DFT results

ordered Mg0.25Zn0.75Sn0.5Si0.5N2 [C2, monoclinic]
functional: PBE
a-axis lattice constant: 6.602 Å
length of lattice vector b: 8.964 Å
unit-cell parameter c: 6.602 Å
mass per unit volume: 5.322 g cm⁻³
mean NN distance: 1.885 Å
lattice angle β of the conventional cell: 90.00 deg

tetragonal ZrOS [P4/nmm, tetragonal], uniaxial strain ∥ [110]: -3%
functional: PBE
remark: without LO-TO splitting
top zone-centre optical mode: 595 cm^-1

ordered Mg0.25Cd0.5Zn0.25O [Pm, monoclinic], under uniaxial strain of +3% in the [001] direction, other dimensions fixed
functional: PBE
hole effective mass m_h* harmonically averaged over directions: 0.352 mₑ

TaNbP2 [P3m1]
functional: LDA (VWN)
remark: doubtful
electronic DOS in a window of about ±0.2 eV centered on the Fermi energy: 0.408 states/eV per atom